the reaction CH3OH* → CH2OH* + H* on Ru(0001) precovered with 1.3 PhEt per nm² (1.59 nm² cell, PhEt: ethylbenzene) was studied in RPBE//rev-vdW-DF2, where its barrier height from the adsorbed reactant to the transition state equals 1.15 eV and its ETS − E(separately adsorbed products) equals 1.01 eV.
the F-transfer step from adsorbed CF3 to the Mo(110) surface, CF3* → CF2* + F* was studied in optB88-vdW//rev-vdW-DF2 (remark: the same calculation in rev-vdW-DF2 missed its lab check; further bonds break past the saddle), where its barrier height from the adsorbed reactant to the transition state equals 0.07 eV.